Computed values

crystal; space group; method; result
Mg2ZrTi; P4mm, #99; DFT (r2SCAN); "reflectance (450 nm) 65 %; reflectance (550 nm) 63 %; reflectance (633 nm) 63 %; reflectance (650 nm) 63 %"
La3Mg7Ga4; C2/m; DFT (r2SCAN); energy of formation -0.4 eV/atom
Ca2Pt4CuSb3; P-4m2, #115; DFT (r2SCAN); "colour CIELAB (L*) 74; colour CIELAB (a*) 4; colour CIELAB (b*) 2; colour CIELAB (C*) 4"
ZrAu4Zn3; R-3m, #166; DFT (r2SCAN); states at Fermi level with spin-orbit coupling 0.41 per eV per atom